1. cubic ZrRhZnIn (F-43m), Ta_Zr defect, 1 in 8: r²SCAN lattice constant a 6.495 Å, mean distance from the doped site to its 8 nearest neighbours 2.704 Å, change in volume per atom -0.593 %
2. Au8Zn2Sn (C2/m), (100) surface, 14.1 Å film: GGA-PBEsol work function 4.8 eV
3. tetragonal V2Ru3 (I4/mmm), Zr_V defect, 1 in 10: PET-OMat-S (machine-learned potential) substitution energy 0.1 eV
4. hexagonal Mg3Y3Au2Ga(10-10) surface (P-62m), 19.7 Å film: r²SCAN surface energy 1.3 J/m2
5. monoclinic titanium trialuminide (C2/m), Sc_Ti defect, 1 in 9: r²SCAN lattice constant a 5.058 Å, lattice constant b 2.919 Å, lattice constant c 9.152 Å, mean distance from the doped site to its 12 nearest neighbours 2.924 Å, change in volume per atom 1.233 %
6. alpha-cristobalite beryllium difluoride (P4_12_12), O_F defect, 1 in 16: GW (G0W0@r2SCAN) computed gap between filled and empty levels 7.253 eV
7. orthorhombic WPt (Amm2), neutral Pt_W defect (next to 8 Pt and 4 W), 36-atom cell: BEEF-vdW density of states within about 0.4 eV of the Fermi level 0.689 states/eV per atom
8. orthorhombic Sc3CuO (Cmcm): HISS density of states within about 0.2 eV of the Fermi level 0.644 states/eV per atom
9. tetragonal YRh2B2C(100) surface (I4/mmm), 3.7 Å film: r²SCAN work function 4.1 eV
10. orthorhombic YCu2Zn (Pnma): r²SCAN lattice constant a 6.892 Å, lattice constant b 4.111 Å, lattice constant c 9.358 Å
11. tetragonal Nb4CrN5(100) surface (I4/m), 6.9 Å film: MACE-MPA-0 (machine-learned potential) surface energy 1.1 J/m2
12. triclinic cupric hexafluorosilicate (P-1), O_F defect (site 1 of 3), 16.7% O: mBJ net spin moment of the cell 2 μB, largest spin moment on one atom 0.882 μB
13. tetragonal Hf4NbC2N3 (I4mm), neutral V_Nb defect, 50-atom cell: r²SCAN density of states within about 0.4 eV of the Fermi level 0.235 states/eV per atom
14. cubic BaSrIn(110) surface (F-43m), 8.6 Å film: mTASK (remark: doubtful: the run may have ended in a false, metastable or unconverged electronic or spin state) density of states within about 0.2 eV of the Fermi level 1.400 states/eV per atom
15. orthorhombic Cr5Al (Cmmm), Si_Al defect, 1 in 4: r²SCAN (remark: doubtful) net spin moment of the cell 11 μB, largest spin moment on one atom 2.555 μB
16. pyrite-type magnesium dioxide(110) surface, 3.4 Å film: HSE electron affinity 2.0 eV
17. two-layer pseudowollastonite (monocalcium silicate), Au_Si defect (site 2 of 2), 1 in 6: HSE computed widest gap near the Fermi level 2.694 eV, computed gap between filled and empty levels 1.839 eV, net spin moment of the cell 1 μB, largest spin moment on one atom 0.392 μB
18. orthorhombic TaNb2W6Al3 (Immm): r²SCAN (remark: doubtful: the cell and its end members may not have kept one structure) energy of mixing from TaW2Al and NbW2Al in the Fm-3m structure -1.055 meV/atom
19. Co2Ge (Pnma), (100) surface, 4.9 Å film: PBEsol+DMFT computed band gap 0.0 eV [experiment: bulk Co2Ge (hexagonal, P63/mmc): band gap = 0 eV (metallic, no gap)]
20. orthorhombic Y2GeAs (Cmcm): PET-OMAD-S (machine-learned potential) (remark: without LO-TO splitting) highest zone-center phonon 233 cm-1
21. Lu4C3 (I-43d): GGA-PBEsol volume 15 Å³/atom
22. monoclinic Li4Ca3Si2N6 (C2/m), neutral V_Ca defect (12-fold site), 30-atom cell, from the pure elements: GGA-PBEsol (remark: doubtful) formation energy 4.8 eV
23. NiAgCu2 (R-3m): PET-OMat-S (machine-learned potential) bulk modulus 136 GPa
24. orthorhombic Nb12PtSn3 (Pmmm), neutral V_Nb defect (site 5 of 5), 32-atom cell: r2SCAN+SOC density of states within about 0.4 eV of the Fermi level 0.928 states/eV per atom
25. trigonal Cd3Hg2Zn3S8 (P3m1), neutral V_S defect (site 6 of 8), 48-atom cell, from the pure elements: HSE (remark: doubtful: it includes the strain energy of another functional's geometry) formation energy 3.8 eV
26. Ti3Ru (Fm-3m), Ta substituting for Ti (next to 4 Ru and 4 Ti), 1 in 24: r²SCAN density of states within about 0.4 eV of the Fermi level 0.826 states/eV per atom, spin polarisation near the Fermi level -3.46 %, net spin moment of the cell 22.71 μB, largest spin moment on one atom 1.379 μB
27. A15 Nb3Ir, Zn_Ir defect, 1 in 8: vdW-DF2 (remark: doubtful: it includes the strain energy of another functional's geometry) substitution energy 1.4 eV
28. rhombohedral NbMo3(0001) surface (R-3m), 3.7 Å film: r²SCAN density of states within about 0.2 eV of the Fermi level 0.862 states/eV per atom
29. monoclinic Ba2SrIn2As4 (C2/m): PET-OMAD-S (machine-learned potential) shear modulus (Hill average) 20.01 GPa, Young's modulus (Hill average) 51.01 GPa, Poisson's ratio (Hill average) 0.275, longitudinal speed of sound in a polycrystal 3.384 km/s, transverse speed of sound in a polycrystal 1.886 km/s, elastic Debye temperature 202.9 K
30. AuAsS4 (P-1), neutral Au-on-S antisite (site 3 of 4), 36-atom cell: DFT-LDA (remark: doubtful: the moment doesn't fit the electron count, so bands are partly filled on this k-mesh) net spin moment of the cell 0.591 μB, largest spin moment on one atom 0.102 μB
31. monoclinic InGa2Al3P6 (C2): WC computed band gap 1.5 eV
32. orthorhombic RuNi5(010) surface (Pmmn), 7.5 Å film: r2SCAN+rVV10 density of states within about 0.2 eV of the Fermi level 0.942 states/eV per atom, spin polarisation near the Fermi level -52.85 %, largest spin moment on one atom 1.496 μB